Computed values

β-Si3N4(0001) surface with 6.0 NH2 and 6.0 NH groups per nm², surface N atom (bonded to 2 H and Si, and to Ga of the adsorbate; donating 2 H bonds to N; 0.1 Å below the adsorbate-free surface's top heavy atom) beside intact adsorbed GaCl3, coverage 0.67 per nm² / r2SCAN on r2SCAN+rVV10 geometries / Bader charge of N (ground state): -1.63 e / Bader charge of N (with the core hole, counting its charge): -1.46 e